{"compound": "4H-SiC (P63mc) doped with titanium to 3.0×10²¹ cm⁻³ (6.25% of the carbon sites)", "system": "periodic array of neutral dopants, site beside 4 Si (quasi-cubic), at the undoped r2SCAN lattice, site symmetry m, no spin-orbit coupling", "method": "TASK on r²SCAN geometries", "remark": "not checked against measurements; the structure may be peculiar to so small a cell", "computed mean energy of the lowest impurity band in the gap above the valence band edge [eV]": 0.91, "computed lower edge of the lowest in-gap impurity band relative to the VBM [eV]": 0.52, "computed maximum energy of the lowest defect band in the gap above the valence band edge [eV]": 1.23, "percent occupancy of the lowest impurity band in the forbidden gap [%]": 100, "PDOS weight on Ti of the lowest in-gap impurity state [%]": 36, "Ti-neighbor fraction of the lowest IB in the gap [%]": 32}
{"compound": "monoclinic Ga2O3", "system": "F(O)–Zn(Ga) center, charge +1, spin 1/2, on the Ga site with 4 O at a mean 1.84 Å and the O site with 3 Ga at a mean 1.91 Å, about C1 symmetry, nucleus: Zn with 3 O at 1.86 to 1.96 Å and 1 F at 2.02 Å, part of the defect, 1.96 Å from the atom with the most spin", "method": "PBEsol on HSE06 geometries", "remark": "the isotropic part lacks core polarization", "⁶⁷Zn isotropic hyperfine interaction A_iso [MHz]": -10.5, "⁶⁷Zn dipolar hyperfine coupling T (A∥ = a_iso + 2T) [MHz]": -1.50}